Calculated properties

| Compound | Space group | Functional | Energy relative to the Fmm2 ordering [meV/atom] |
|---|---|---|---|
| monoclinic Cu2HgSiSe2Te2 | C2 | DFT (r2SCAN) | 22.45 |